Relaxed structures from a DFT study of OCHCHCO adsorbed on Rh(100)

They can include metastable forms and reference structures, such as a clean host or a free molecule. Learned potentials proposed many of the starting structures, and made any amorphous part.

A slab (C3H2O2Rh80), relaxed in rev-vdW-DF2 with the first 48 atoms held:
87
Lattice="10.7803 0 0 0 10.7803 0 0 0 22.5" pbc="T T F"
Rh 0 0 6
Rh 2.695 0 6
Rh 5.39 0 6
Rh 8.085 0 6
Rh 0 2.695 6
Rh 2.695 2.695 6
Rh 5.39 2.695 6
Rh 8.085 2.695 6
Rh 0 5.39 6
Rh 2.695 5.39 6
Rh 5.39 5.39 6
Rh 8.085 5.39 6
Rh 0 8.085 6
Rh 2.695 8.085 6
Rh 5.39 8.085 6
Rh 8.085 8.085 6
Rh 1.347 1.347 7.906
Rh 4.043 1.347 7.906
Rh 6.738 1.347 7.906
Rh 9.433 1.347 7.906
Rh 1.347 4.043 7.906
Rh 4.043 4.043 7.906
Rh 6.738 4.043 7.906
Rh 9.433 4.043 7.906
Rh 1.347 6.738 7.906
Rh 4.043 6.738 7.906
Rh 6.738 6.738 7.906
Rh 9.433 6.738 7.906
Rh 1.347 9.433 7.906
Rh 4.043 9.433 7.906
Rh 6.738 9.433 7.906
Rh 9.433 9.433 7.906
Rh 0 0 9.811
Rh 2.695 0 9.811
Rh 5.39 0 9.811
Rh 8.085 0 9.811
Rh 0 2.695 9.811
Rh 2.695 2.695 9.811
Rh 5.39 2.695 9.811
Rh 8.085 2.695 9.811
Rh 0 5.39 9.811
Rh 2.695 5.39 9.811
Rh 5.39 5.39 9.811
Rh 8.085 5.39 9.811
Rh 0 8.085 9.811
Rh 2.695 8.085 9.811
Rh 5.39 8.085 9.811
Rh 8.085 8.085 9.811
Rh 4.047 1.332 11.731
Rh 6.725 1.35 11.745
Rh 9.437 1.346 11.723
Rh 1.364 1.37 11.745
Rh 4.039 4.029 11.733
Rh 6.743 4.039 11.716
Rh 9.443 4.042 11.724
Rh 1.338 6.738 11.727
Rh 4.032 6.731 11.737
Rh 6.735 6.741 11.727
Rh 9.431 6.739 11.726
Rh 1.353 9.425 11.725
Rh 4.05 9.417 11.726
Rh 6.731 9.419 11.735
Rh 9.427 9.433 11.721
Rh 1.367 4.065 11.753
Rh 8.104 2.688 13.546
Rh 8.108 5.387 13.541
Rh 10.754 8.095 13.542
Rh 2.689 10.774 13.54
Rh 2.659 2.644 13.62
Rh 5.452 2.636 13.598
Rh 10.769 2.696 13.554
Rh 5.488 5.356 13.608
Rh 10.77 5.395 13.552
Rh 8.074 8.085 13.559
Rh 2.663 8.186 13.59
Rh 5.396 10.743 13.556
Rh 8.084 10.77 13.551
Rh 10.774 10.778 13.55
Rh 5.344 8.011 13.665
Rh 2.656 5.329 13.755
C 4.056 4.558 14.959
O 4.094 3.256 15.178
O 3.012 6.955 15.163
C 4.346 6.918 15.482
C 4.846 5.566 15.639
H 4.675 7.705 16.178
H 5.611 5.315 16.38

A slab (C3H2O2Rh80), relaxed in rev-vdW-DF2 with the first 48 atoms held:
87
Lattice="10.7803 0 0 0 10.7803 0 0 0 22.5" pbc="T T F"
Rh 0 0 6
Rh 2.695 0 6
Rh 5.39 0 6
Rh 8.085 0 6
Rh 0 2.695 6
Rh 2.695 2.695 6
Rh 5.39 2.695 6
Rh 8.085 2.695 6
Rh 0 5.39 6
Rh 2.695 5.39 6
Rh 5.39 5.39 6
Rh 8.085 5.39 6
Rh 0 8.085 6
Rh 2.695 8.085 6
Rh 5.39 8.085 6
Rh 8.085 8.085 6
Rh 1.347 1.347 7.906
Rh 4.043 1.347 7.906
Rh 6.738 1.347 7.906
Rh 9.433 1.347 7.906
Rh 1.347 4.043 7.906
Rh 4.043 4.043 7.906
Rh 6.738 4.043 7.906
Rh 9.433 4.043 7.906
Rh 1.347 6.738 7.906
Rh 4.043 6.738 7.906
Rh 6.738 6.738 7.906
Rh 9.433 6.738 7.906
Rh 1.347 9.433 7.906
Rh 4.043 9.433 7.906
Rh 6.738 9.433 7.906
Rh 9.433 9.433 7.906
Rh 0 0 9.811
Rh 2.695 0 9.811
Rh 5.39 0 9.811
Rh 8.085 0 9.811
Rh 0 2.695 9.811
Rh 2.695 2.695 9.811
Rh 5.39 2.695 9.811
Rh 8.085 2.695 9.811
Rh 0 5.39 9.811
Rh 2.695 5.39 9.811
Rh 5.39 5.39 9.811
Rh 8.085 5.39 9.811
Rh 0 8.085 9.811
Rh 2.695 8.085 9.811
Rh 5.39 8.085 9.811
Rh 8.085 8.085 9.811
Rh 1.338 1.345 11.727
Rh 4.053 1.338 11.739
Rh 6.745 1.34 11.732
Rh 9.428 1.344 11.728
Rh 1.349 4.043 11.719
Rh 4.041 4.046 11.721
Rh 6.738 4.047 11.725
Rh 9.431 4.043 11.725
Rh 1.333 6.747 11.729
Rh 9.429 6.734 11.733
Rh 4.059 6.751 11.739
Rh 1.335 9.437 11.72
Rh 4.03 9.435 11.725
Rh 6.73 9.429 11.738
Rh 9.427 9.425 11.745
Rh 6.756 6.755 11.75
Rh 2.672 0.006 13.547
Rh 2.688 2.697 13.549
Rh 5.384 2.714 13.546
Rh 8.086 2.712 13.547
Rh 0.006 5.37 13.544
Rh 2.685 8.081 13.539
Rh 10.776 0.003 13.586
Rh 5.331 0.066 13.598
Rh 0 2.698 13.553
Rh 2.692 5.385 13.55
Rh 5.387 5.375 13.552
Rh 8.087 5.377 13.553
Rh 5.322 8.036 13.612
Rh 0.092 8.07 13.596
Rh 8.078 0.079 13.665
Rh 7.995 8.042 13.756
C 7.185 9.421 14.964
O 9.607 8.4 15.188
O 5.88 9.466 15.165
C 9.489 9.665 15.612
C 8.164 10.176 15.721
H 10.333 10.08 16.179
H 7.894 0.166 16.448

A slab (C3H2O2Rh80), relaxed in rev-vdW-DF2 with the first 48 atoms held:
87
Lattice="10.7803 0 0 0 10.7803 0 0 0 22.5" pbc="T T F"
Rh 0 0 6
Rh 2.695 0 6
Rh 5.39 0 6
Rh 8.085 0 6
Rh 0 2.695 6
Rh 2.695 2.695 6
Rh 5.39 2.695 6
Rh 8.085 2.695 6
Rh 0 5.39 6
Rh 2.695 5.39 6
Rh 5.39 5.39 6
Rh 8.085 5.39 6
Rh 0 8.085 6
Rh 2.695 8.085 6
Rh 5.39 8.085 6
Rh 8.085 8.085 6
Rh 1.347 1.347 7.906
Rh 4.043 1.347 7.906
Rh 6.738 1.347 7.906
Rh 9.433 1.347 7.906
Rh 1.347 4.043 7.906
Rh 4.043 4.043 7.906
Rh 6.738 4.043 7.906
Rh 9.433 4.043 7.906
Rh 1.347 6.738 7.906
Rh 4.043 6.738 7.906
Rh 6.738 6.738 7.906
Rh 9.433 6.738 7.906
Rh 1.347 9.433 7.906
Rh 4.043 9.433 7.906
Rh 6.738 9.433 7.906
Rh 9.433 9.433 7.906
Rh 0 0 9.811
Rh 2.695 0 9.811
Rh 5.39 0 9.811
Rh 8.085 0 9.811
Rh 0 2.695 9.811
Rh 2.695 2.695 9.811
Rh 5.39 2.695 9.811
Rh 8.085 2.695 9.811
Rh 0 5.39 9.811
Rh 2.695 5.39 9.811
Rh 5.39 5.39 9.811
Rh 8.085 5.39 9.811
Rh 0 8.085 9.811
Rh 2.695 8.085 9.811
Rh 5.39 8.085 9.811
Rh 8.085 8.085 9.811
Rh 1.344 1.346 11.72
Rh 4.049 1.354 11.733
Rh 6.742 1.352 11.741
Rh 9.436 1.352 11.719
Rh 1.342 4.046 11.72
Rh 4.051 4.031 11.742
Rh 6.737 4.035 11.743
Rh 1.346 6.736 11.725
Rh 6.738 6.729 11.734
Rh 9.417 6.747 11.746
Rh 1.348 9.43 11.723
Rh 4.039 9.444 11.728
Rh 6.733 9.426 11.729
Rh 9.443 9.43 11.707
Rh 9.409 4.022 11.752
Rh 4.058 6.756 11.75
Rh 2.655 -0.001 13.546
Rh 2.658 2.694 13.55
Rh 5.383 5.394 13.548
Rh 0.011 8.084 13.548
Rh 10.773 10.777 13.547
Rh 0.011 2.691 13.55
Rh 5.302 2.723 13.643
Rh 8.162 2.657 13.626
Rh 0.003 5.388 13.554
Rh 2.69 5.39 13.554
Rh 8.092 5.382 13.553
Rh 2.683 8.086 13.552
Rh 5.361 8.066 13.618
Rh 8.133 8.058 13.614
Rh 8.123 10.742 13.598
Rh 5.281 -0.001 13.652
C 6.842 10.092 14.954
O 6.752 2.474 15.245
O 6.816 8.766 15.153
C 5.952 0.155 15.712
C 5.888 1.588 15.703
H 5.119 2.022 16.36
H 5.269 10.447 16.417

A slab (C3H2O2Rh80), relaxed in rev-vdW-DF2 with the first 48 atoms held:
87
Lattice="10.7803 0 0 0 10.7803 0 0 0 22.5" pbc="T T F"
Rh 0 0 6
Rh 2.695 0 6
Rh 5.39 0 6
Rh 8.085 0 6
Rh 0 2.695 6
Rh 2.695 2.695 6
Rh 5.39 2.695 6
Rh 8.085 2.695 6
Rh 0 5.39 6
Rh 2.695 5.39 6
Rh 5.39 5.39 6
Rh 8.085 5.39 6
Rh 0 8.085 6
Rh 2.695 8.085 6
Rh 5.39 8.085 6
Rh 8.085 8.085 6
Rh 1.347 1.347 7.906
Rh 4.043 1.347 7.906
Rh 6.738 1.347 7.906
Rh 9.433 1.347 7.906
Rh 1.347 4.043 7.906
Rh 4.043 4.043 7.906
Rh 6.738 4.043 7.906
Rh 9.433 4.043 7.906
Rh 1.347 6.738 7.906
Rh 4.043 6.738 7.906
Rh 6.738 6.738 7.906
Rh 9.433 6.738 7.906
Rh 1.347 9.433 7.906
Rh 4.043 9.433 7.906
Rh 6.738 9.433 7.906
Rh 9.433 9.433 7.906
Rh 0 0 9.811
Rh 2.695 0 9.811
Rh 5.39 0 9.811
Rh 8.085 0 9.811
Rh 0 2.695 9.811
Rh 2.695 2.695 9.811
Rh 5.39 2.695 9.811
Rh 8.085 2.695 9.811
Rh 0 5.39 9.811
Rh 2.695 5.39 9.811
Rh 5.39 5.39 9.811
Rh 8.085 5.39 9.811
Rh 0 8.085 9.811
Rh 2.695 8.085 9.811
Rh 5.39 8.085 9.811
Rh 8.085 8.085 9.811
Rh 1.352 1.348 11.724
Rh 6.734 1.34 11.738
Rh 9.425 1.356 11.732
Rh 1.347 4.041 11.725
Rh 4.038 4.038 11.733
Rh 6.73 4.037 11.745
Rh 9.429 4.038 11.729
Rh 1.348 6.739 11.719
Rh 4.051 6.723 11.729
Rh 6.741 6.725 11.72
Rh 9.431 6.728 11.726
Rh 1.351 9.431 11.721
Rh 4.055 9.449 11.739
Rh 6.74 9.421 11.725
Rh 9.423 9.443 11.738
Rh 4.059 1.365 11.75
Rh 0.016 2.696 13.547
Rh 2.674 5.396 13.544
Rh 0.002 8.079 13.549
Rh 5.386 8.075 13.538
Rh 8.091 8.063 13.546
Rh 0.019 10.774 13.546
Rh 2.681 2.697 13.553
Rh 0.003 5.39 13.553
Rh 8.089 5.388 13.584
Rh 5.375 5.482 13.596
Rh 2.69 8.082 13.55
Rh 5.34 10.711 13.612
Rh 8.151 10.721 13.598
Rh 2.679 10.777 13.552
Rh 8.163 2.69 13.668
Rh 5.345 2.604 13.756
C 6.725 1.793 14.964
O 6.77 0.488 15.165
O 5.699 4.215 15.19
C 6.96 4.096 15.621
C 7.474 2.773 15.725
H 7.375 4.941 16.185
H 8.245 2.502 16.452

A slab (C3H2O2Rh80), relaxed in rev-vdW-DF2 with the first 48 atoms held:
87
Lattice="10.7803 0 0 0 10.7803 0 0 0 22.5" pbc="T T F"
Rh 0 0 6
Rh 2.695 0 6
Rh 5.39 0 6
Rh 8.085 0 6
Rh 0 2.695 6
Rh 2.695 2.695 6
Rh 5.39 2.695 6
Rh 8.085 2.695 6
Rh 0 5.39 6
Rh 2.695 5.39 6
Rh 5.39 5.39 6
Rh 8.085 5.39 6
Rh 0 8.085 6
Rh 2.695 8.085 6
Rh 5.39 8.085 6
Rh 8.085 8.085 6
Rh 1.347 1.347 7.906
Rh 4.043 1.347 7.906
Rh 6.738 1.347 7.906
Rh 9.433 1.347 7.906
Rh 1.347 4.043 7.906
Rh 4.043 4.043 7.906
Rh 6.738 4.043 7.906
Rh 9.433 4.043 7.906
Rh 1.347 6.738 7.906
Rh 4.043 6.738 7.906
Rh 6.738 6.738 7.906
Rh 9.433 6.738 7.906
Rh 1.347 9.433 7.906
Rh 4.043 9.433 7.906
Rh 6.738 9.433 7.906
Rh 9.433 9.433 7.906
Rh 0 0 9.811
Rh 2.695 0 9.811
Rh 5.39 0 9.811
Rh 8.085 0 9.811
Rh 0 2.695 9.811
Rh 2.695 2.695 9.811
Rh 5.39 2.695 9.811
Rh 8.085 2.695 9.811
Rh 0 5.39 9.811
Rh 2.695 5.39 9.811
Rh 5.39 5.39 9.811
Rh 8.085 5.39 9.811
Rh 0 8.085 9.811
Rh 2.695 8.085 9.811
Rh 5.39 8.085 9.811
Rh 8.085 8.085 9.811
Rh 9.43 1.346 11.72
Rh 1.354 1.354 11.734
Rh 4.047 1.352 11.741
Rh 6.741 1.351 11.719
Rh 1.356 4.031 11.742
Rh 4.042 4.035 11.743
Rh 9.427 4.046 11.72
Rh 4.043 6.729 11.734
Rh 6.722 6.747 11.745
Rh 9.431 6.736 11.725
Rh 1.344 9.444 11.728
Rh 4.038 9.426 11.729
Rh 6.748 9.43 11.706
Rh 9.433 9.43 11.723
Rh 6.714 4.022 11.752
Rh 1.363 6.756 11.75
Rh 10.741 -0.001 13.546
Rh 10.743 2.694 13.55
Rh 2.688 5.394 13.548
Rh 8.097 8.084 13.548
Rh 8.078 10.777 13.547
Rh 2.607 2.723 13.643
Rh 5.467 2.657 13.626
Rh 8.097 2.691 13.55
Rh 5.398 5.382 13.553
Rh 8.088 5.388 13.554
Rh 10.775 5.39 13.554
Rh 2.666 8.065 13.617
Rh 5.438 8.058 13.614
Rh 10.768 8.086 13.552
Rh 5.428 10.742 13.598
Rh 2.586 -0.001 13.652
C 4.148 10.092 14.955
O 4.058 2.475 15.245
O 4.122 8.767 15.154
C 3.259 0.155 15.712
C 3.196 1.588 15.704
H 2.427 2.022 16.363
H 2.576 10.449 16.419
